First-principles data

Task: estimate the r2SCAN on r2SCAN+rVV10 geometries result for a Hf atom (bonded to 4 N, and to O of the surface) of intact adsorbed Hf(NEtMe)4 on hydroxylated (-111) facet of m-HfO2 bearing 2.3 terminal and 2.3 bridging OH groups plus 2.3 adsorbed H2O per nm² (surface coverage 0.76 nm⁻²) (remark: at best metastable, as a reacted form is lower; a bond of the surface opens).
Answer: ground-state QTAIM charge of Hf 2.39 e, net Bader charge of the core-ionized hafnium atom, core-hole charge included 2.38 e and Bader electrons gained by the adsorbate upon core-hole creation (overestimates the charge transfer) 0.15